Relaxed structures from a DFT study of an O vacancy holding one H in amorphous In-Sn-Zn oxide (In:Sn:Zn = 1:1:1)

They can include metastable forms and reference structures, such as a clean host or a free molecule. Learned potentials proposed many of the starting structures, and made any amorphous part.

A periodic cell (HIn20O89Sn20Zn20, charge +1), relaxed in HSE06:
150
Lattice="12.3963 0 0 0 12.3963 0 0 0 12.3963" pbc="T T T"
O 11.371 1.189 0.043
Sn 9.016 8.044 0.039
O 7.315 1.324 0.069
O 3.118 4.596 0.122
O 1.697 2.319 0.333
Sn 5.923 8.846 0.313
O 12.034 4.721 0.431
O 7.799 9.586 0.539
Zn 10.16 4.358 0.649
O 0.212 7.362 0.61
O 5.463 10.747 0.663
O 4.421 1.689 0.781
O 6.647 4.352 0.758
H 3.761 4.848 0.795
O 9.411 6.219 0.811
In 7.787 11.694 0.993
Zn 6.129 2.556 1.209
O 12.045 10.271 1.176
In 2.351 7.599 1.269
Sn 1.165 4.007 1.418
O 3.095 11.761 1.36
O 9.593 2.533 1.478
O 4.609 8.015 1.599
Zn 1.377 10.904 1.74
In 7.527 5.777 1.838
O 9.873 11.961 1.764
Zn 11.331 6.993 2.031
O 9.873 8.452 2
In 11.229 1.347 2.216
O 1.937 5.748 2.21
In 2.858 1.3 2.259
O 0.902 0.311 2.604
O 12.268 3.11 2.635
O 2.091 9.236 2.559
In 4.664 11.111 2.617
O 2.658 3.314 2.669
O 6.635 11.956 2.705
O 6.978 7.546 2.782
In 10.565 10.294 2.784
Zn 8.432 2.899 3.006
O 6.398 2.667 3.171
O 8.581 4.764 3.315
O 4.987 5.419 3.383
Sn 5.13 7.487 3.564
Zn 8.587 8.28 3.607
O 4.301 0.579 3.774
Sn 2.981 5.019 3.789
O 11.513 6.394 3.779
O 4.723 9.575 4.024
O 3.183 7.195 4.139
O 8.934 10.122 4.126
Sn 6.448 0.865 4.179
O 11.192 0.921 4.299
O 8.44 1.423 4.287
O 11.886 10.621 4.311
Zn 0.283 3.263 4.488
Sn 2.517 9.097 4.54
Sn 0.595 12.342 4.564
In 9.982 5.467 4.723
In 5.812 3.995 4.845
O 2.248 11.078 4.852
O 1.353 4.869 4.971
O 8.757 7.099 5.123
O 1.396 1.721 5.2
O 10.694 3.508 5.242
O 3.752 3.777 5.229
O 0.77 8.474 5.339
Zn 0.388 6.551 5.398
Zn 3.56 1.714 5.487
O 5.485 7.32 5.573
Sn 9.865 1.633 5.692
O 5.684 1.965 5.701
O 6.708 11.819 5.751
Sn 8.674 10.507 6.039
O 7.05 5.003 6.149
In 5.432 10.072 6.098
Sn 12.066 9.896 6.212
O 7.276 9.157 6.296
O 3.51 9.265 6.434
Sn 7.298 7.074 6.473
O 0.329 11.825 6.519
O 11.339 5.867 6.639
O 9.332 12.246 6.665
Zn 2.441 4.632 6.755
O 10.255 9.542 6.804
Zn 2.443 11.078 6.93
O 8.345 2.336 6.96
O 2.98 0.696 7.139
Zn 11.556 3.809 7.052
O 1.966 6.611 7.129
In 6.717 1.086 7.315
In 0.884 1.426 7.35
O 11.141 1.69 7.272
In 4.039 7.123 7.304
O 1.043 3.543 7.625
O 4.237 5.025 7.658
In 8.116 4.213 7.758
O 0.851 9.717 7.839
O 8.579 6.424 7.916
O 6.091 7.434 8.133
O 5.29 10.836 8.088
O 10.098 4.181 8.311
Sn 10.477 6.197 8.427
O 5.301 2.098 8.581
In 9.857 0.314 8.659
In 1.197 7.789 8.738
O 8.461 10.272 8.706
O 11.279 7.982 8.768
In 3.845 0.531 9.041
O 7.582 0.448 9.123
Zn 4.064 9.7 9.14
O 2.733 11.101 9.06
O 0.655 0.558 9.216
O 3.337 7.976 9.177
Sn 4.98 4.133 9.255
O 6.983 4.67 9.444
O 11.04 11.024 9.443
Zn 1.364 4.258 9.458
Sn 9.966 9.29 9.462
Sn 0.755 10.941 9.568
In 6.741 10.896 9.601
O 3.151 3.644 9.938
Sn 6.647 7.166 10.03
O 10.08 1.672 10.11
Zn 10.684 3.61 10.125
O 1.4 6.122 10.125
O 10.923 5.655 10.266
O 8.586 7.853 10.326
O 0.18 3.11 10.447
O 5.03 5.984 10.42
Zn 6.45 1.362 10.55
O 0.931 9.148 10.452
O 5.274 12.153 10.54
O 5.819 9.047 10.62
O 2.87 1.042 10.864
O 5.488 3.048 11.015
In 3.205 6.857 11.047
Sn 0.679 1.346 11.144
Zn 7.242 4.187 11.367
O 9.121 3.635 11.503
Zn 12.337 6.073 11.474
O 10.409 9.243 11.502
O 0.571 11.73 11.475
O 9.03 11.994 11.645
Sn 3.546 2.768 11.71
Sn 9.309 1.653 11.96
Zn 12.385 8.985 12.08
O 6.989 7.158 12.218
In 10.947 11.43 12.191
Zn 4.21 12.158 12.174
